Simulation summary

Formula & Space group & Case & Method & Result \\
\hline
fluorite-type nickel disilicide & - & - & r²SCAN & density of states within about 0.2 eV of the Fermi level 0.272 states/eV per atom; mean Fermi velocity 6.748 10⁵ m/s \\
MoSSe & P6_3mc, #186 & - & PBE+D3(BJ) & volume 18 Å³ per atom \\
PdNiGe & P3m1, #156 & - & GGA-PBE & density of states within about 0.2 eV of the Fermi level 0.526 states/eV per atom; Drude plasma energy (mean over directions) 5.141 eV; Drude plasma energy (in the basal plane) 5.407 eV; Drude plasma energy (along c) 4.563 eV; resistivity times mean free path, ρλ (mean over directions) 10.25 10⁻¹⁶ Ω m²; resistivity times mean free path, ρλ (in the basal plane) 9.682 10⁻¹⁶ Ω m² \\
GeVCSn & P3m1 & - & PET-OMat-S (machine-learned potential) & energy of formation 0.7 eV per atom \\
GaAlN2 & P3m1, #156 & -3% (0001) biaxial strain & PET-OMat-S (machine-learned potential) & volume 11 Å³ per atom \\
Zn2SSe & P-4m2, #115 & - & PBE+D3 & calculated smallest direct gap 1.476 eV \\
MgZn2SeTe2 & Imm2 & -2.4% biaxial strain in the (001) plane, other dimensions held & GGA-PBEsol & mean distance to the nearest neighbour 2.532 Å; shortest distance from Te to its first shell of neighbours 2.578 Å; longest distance from Te to its first shell of neighbours 2.714 Å \\
Ta3VC4 & C2/m, #12 & C2/m-type ordering & SevenNet-0 (machine-learned potential) & volume 11 Å³ per atom \\